Calculated properties

With HSE06 on r²SCAN geometries, we obtain for an O atom (bonded to 1 Ga and 2 Zn; to 1 In, 1 Ga and 2 Zn without the defect; 3.21 Å from the defect) at interstitial H (charge -1; as a hydroxyl; nearest metals Zn at 2.6 Å, In at 2.8 Å, In at 2.8 Å, Zn at 2.9 Å and Zn at 3.1 Å) in low-density a-InGaZnO4 (ρ = 4.75 g/cm³) (remark: such values missed their lab check; a learned potential made the glass; it may ionize in a larger cell; metals trap two of the electrons, and in HSE06 such forms are almost never as stable as charge +1) a C_Q(¹⁷O) of 5.05 MHz.